DFT results

crystal & system & functional & remark & mean phonon-defect scattering rate at 2 THz (force-constant perturbation only) [ns⁻¹] & mean phonon-defect scattering rate at 3 THz (force-constant perturbation only) [ns⁻¹] & mean phonon-defect scattering rate at 4 THz (force-constant perturbation only) [ns⁻¹] & mean phonon-defect scattering rate at 6 THz (force-constant perturbation only) [ns⁻¹] & mean phonon-defect scattering rate at 8 THz (force-constant perturbation only) [ns⁻¹] & mean phonon-defect scattering rate at 12 THz (force-constant perturbation only) [ns⁻¹] \\
\hline
4H-SiC & Hᵢ defect, 4H phase, 1 × 10^20 cm^-3 of defects with charge -1, ignoring phonon scattering by free carriers & PBEsol (partly with r2SCAN force constants) + T-matrix and Boltzmann transport & the same calculation in r2SCAN missed its lab check on dopants that give free carriers; the defect's scattering is probably a little low & 0.13 & 0.71 & 2.7 & 47 & 110 & 31 \\